Computed values

## Cs10Ni2O4Te3 in Pmmm, No. 47
PBE results
largest site-resolved magnetic moment: 1.23 Bohr magnetons
Js: 0.00 T
energy change from FM to the most stable non-FM ordering: -2 meV per magnetic atom

## Fe2O(AsO4) in C2/m, No. 12
r2SCAN results
formation energy from the elements: -1.5 eV per atom

## ThI2Cl2 in C2/m, No. 12
r²SCAN+rVV10 results
density: 4.89 g/cm3
energy relative to competing phases: 25 meV/atom
atomization energy per atom: 4.35 eV per atom

## Mn3CrS4 in C2/c, No. 15
r2SCAN results
average volume per atom: 17 Å^3/atom